Simulation summary

Crystal & Symmetry & Method & V/N [Å3/atom] \\
\hline
hexagonal Mg$_{3}$Ga$_{2}$Al$_{3}$ & P6$_{3}$/mmc & r2SCAN & 19.3 \\